First-principles data

Task: estimate the TASK on r²SCAN geometries result for bulk SiGe (F-43m) in which 1.56% of the silicon sites are occupied by beryllium (impurity density 3.7×10²⁰ cm⁻³) (ordered-alloy model without spin-orbit coupling, periodic arrangement of neutral dopant atoms, undoped bulk r2SCAN cell dimensions) (remark: not checked against measurements).
Answer: EF depth below EV (undoped host in the RBA, same hole density p) 0.329 eV and rigid-band DOS at EF of the host at the same p-type carrier concentration 3.6e+21 per eV per cm³

Q: What does LAK on r²SCAN geometries give for AlAs:C (F-43m, [C] = 1.4×10²¹ cm⁻³, 6.25% of the As sublattice) (periodic neutral impurities, r2SCAN lattice of the undoped host, spin-orbit coupling neglected) (remark: not checked against measurements)?
A: The EF depth below EV (undoped host in the RBA, same hole density p) is 0.231 eV and the rigid-band DOS at EF of the host at the same p-type carrier concentration is 8.9e+21 per eV per cm³.

Q: What does HSE06 on r²SCAN geometries give for crystalline GaAlAs2 (P-4m2) with 6.8×10²⁰ cm⁻³ of Cd impurities at 6.25% Ga-site occupancy (ordered-alloy model without spin-orbit coupling, periodic arrangement of neutral dopant atoms, undoped bulk r2SCAN cell dimensions) (remark: not checked against measurements)?
A: The distance of EF below the VB edge is 0.195 eV and the energy difference between the conduction band edge and the Fermi level (Ec − EF) is 1.961 eV.

Task: estimate the LAK on r²SCAN geometries result for crystalline Si3Ge (P-4m2) with 1.9×10²⁰ cm⁻³ of Ga impurities at 1.56% Ge-site occupancy (ordered-alloy model without spin-orbit coupling, periodic arrangement of neutral dopant atoms, undoped bulk r2SCAN cell dimensions) (remark: not checked against measurements).
Answer: depth of the Fermi level below the VBM (pristine host, same hole density, compensating jellium) 0.120 eV

Q: What does r2SCAN give for bulk GaSb (F-43m) in which 1.56% of the antimony sites are occupied by germanium (impurity density 2.7×10²⁰ cm⁻³) (periodic dopant array, charge state q = 0, cell fixed to the undoped r2SCAN+rVV10 lattice, no SOC) (remark: not checked against measurements)?
A: The distance of EF below the VB edge is 0.162 eV and the energy difference between the conduction band edge and the Fermi level (Ec − EF) is 0.649 eV.

Q: What does LAK on r²SCAN geometries give for crystalline InAlP2 (P-4m2) with 3.4×10²⁰ cm⁻³ of Be impurities at 3.12% Al-site occupancy (ordered-alloy model without spin-orbit coupling, periodic arrangement of neutral dopant atoms, undoped bulk r2SCAN cell dimensions) (remark: not checked against measurements)?
A: The distance of EF below the VB edge is 0.139 eV and the energy difference between the conduction band edge and the Fermi level (Ec − EF) is 2.443 eV.

Task: estimate the TASK on r²SCAN geometries result for bulk CdTe (F-43m) in which 3.12% of the cadmium sites are occupied by sodium (impurity density 4.5×10²⁰ cm⁻³) (periodic dopant array, charge state q = 0, cell fixed to the undoped r2SCAN+rVV10 lattice, no SOC) (remark: not checked against measurements).
Answer: distance of EF below the VB edge 0.117 eV and energy difference between the conduction band edge and the Fermi level (Ec − EF) 2.155 eV

Q: What does r2SCAN give for InAlP2 (P-4m2) with Zn on 6.25% of the In sites (6.8×10²⁰ cm⁻³) (ordered alloy, periodic array of neutral dopants, at the undoped r2SCAN lattice, no spin-orbit coupling) (remark: not checked against measurements)?
A: The depth of the Fermi level below the VBM (pristine host, same hole density, compensating jellium) is 0.211 eV.